Computed values

Pb5SnSe6 (P2/m), +0.8% biaxial strain in the (010) plane by GFN1-xTB (tight binding) => cell volume per atom 26 Å3/atom
Ag2InAlO4 (P1) by PBEsol+D3(BJ) (remark: doubtful: it includes the strain energy of another functional's geometry) => configurational energy (C2/m ordering taken as zero) -6.673 meV/atom